With DFT (r2SCAN), we obtain for Ni12ZnSn3 (P4/mmm) a saturation magnetization of 0.13 T and a spin polarization of the density of states at the Fermi level of -63 %.